First-principles data

formula  system  functional  remark  ¹⁷O quadrupole coupling constant (C_Q) [MHz]
low-density amorphous InGaZnO$_{4}$ (5.24 g/cm³)  O atom (bonded to 2 In and 1 Zn; 3.30 Å from the defect) at an O vacancy holding one H (charge -1; as H on metal; the missing O was bonded to 2 Ga and 1 Zn; nearest metals Zn at 1.5 Å, Ga at 1.7 Å, Ga at 2.1 Å, In at 3.3 Å and In at 3.8 Å)  LAK on r2SCAN geometries  such values missed their lab check; a learned potential made the glass; metals trap two of the electrons, and in HSE06 such forms are almost never as stable as charge +1  3.32